Na$_{3}$Ra$_{2}$BaP$_{3}$ (P6$_{3}$/mcm)
functional: DFT-HSE06
computed least direct gap: 1.52 eV

NiCoFe$_{4}$O$_{8}$ (C2/m), transition: Curie
functional: r2SCAN+U fit to orders
Curie-Weiss temperature by the fit to orders: -868 K
magnon bandwidth by the fit to orders: 135 meV

CdFeF$_{4}$ (I4$_{1}$md)
functional: r2SCAN+U
formation energy: -2.5 eV/atom

RbTaS3 (P6_3mc, no. 186)
functional: HSEsol
net magnetic moment: 0.0 μB/atom

divanadium nitride (V$_{2}$N) (Pnnm)
functional: DFT-PBE
net magnetic moment: 0.0 μB/atom

Ni$_{2}$ZnP (Pmn2$_{1}$), NSP calculation
functional: DFT-r2SCAN
bulk modulus: 149 GPa

gallium monoxide (GaO) (P2$_{1}$/m)
functional: DFT-HSE06
computed band gap: 0.0 eV

K$_{2}$ZnSiO$_{4}$ (Pc)
functional: DFT-PBE
density: 3.21 g/cm³
energy above competing phases: 6 meV/atom
cohesive energy: 4.59 eV/atom

Li$_{3}$Fe$_{2}$O$_{5}$ (C2/m)
functional: r2SCAN+U
computed least direct gap: 0.79 eV

MgS (F-43m)
functional: DFT-PBE
computed band gap: 3.4 eV

VTcBr6 (R3)
functional: r2SCAN+rVV10
net magnetic moment: 0.0 μB/atom

MnO(SeO$_{3}$) (P2$_{1}$/m)
functional: DFT-r2SCAN
net magnetic moment: 0.0 μB/atom

1T-germanium diiodide
functional: r2SCAN+rVV10
net magnetic moment: 0.0 μB/atom

CuPtF$_{6}$ (P$\bar{1}$)
functional: DFT-PBE
density: 5.85 g/cm³
energy above competing phases: -59 meV/atom
cohesive energy: 3.41 eV/atom

RbZnBr$_{3}$ (Pm$\bar{3}$m)
functional: r2SCAN+rVV10
formation energy: -1.4 eV/atom

La$_{2}$Hf$_{2}$Ta$_{2}$N$_{5}$ (R$\bar{3}$m)
functional: DFT-r2SCAN
volume: 14 Å³/atom

CrSbF8 (C2/m)
functional: r2SCAN+U
largest atomic moment: 2.39 μB
magnetisation: 0.00 T
lead of parallel spins over the best other order: -14 meV per magnetic atom

Cs2Ag2Te2Cl (I4/mmm)
functional: DFT-r2SCAN
volume: 34 Å³/atom

Ba$_{5}$Co$_{2}$O$_{10}$ (I422)
functional: r2SCAN+U
computed band gap: 0.0 eV

Li7N2F (P63mc)
functional: DFT-r2SCAN
volume: 10 Å³/atom

HgO (Pm-3m)
functional: r2SCAN+rVV10
density: 13.81 g/cm³
energy above competing phases: 438 meV/atom
cohesive energy: 1.81 eV/atom
states at Fermi level: 0.26 per eV per atom
experiment: HgO (Pnma): cohesive energy 401.32 kJ/mol (enthalpy of atomisation at 298 K); HgO (montroydite, orthorhombic, Pnma): density 11.14 g/cm³

FePd$_{2}$Au (I4/mmm)
functional: DFT-r2SCAN
computed band gap: 0.0 eV

NbCo$_{2}$Rh$_{5}$ (P4/mmm)
functional: DFT-r2SCAN
net magnetic moment: 0.0 μB/atom

Ba$_{3}$SiO$_{3}$ (P4/nbm)
functional: DFT-r2SCAN
formation energy: -2.5 eV/atom